Calculated properties

With PBEsol ΔSCF on r2SCAN+rVV10 geometries, we obtain for a C atom (in C13H17HfO; bonded to 3 H and C; one of 2 alike) of the adsorbed product of the step O-H* + Hf(MeCp)2Me(OMe) → O-Hf(MeCp)2(OMe)* + CH4 on α-cristobalite SiO$_2$(101) slab with single (Q3) silanols at a coverage of 4.9 nm⁻² (coverage 0.61 per nm²) (remark: not checked against measurements; the product may have lower forms) a core-level C 1s binding-energy shift (relative to C bonded to 3 H and C in gaseous Hf(MeCp)2Me(OMe)) of -0.24 eV.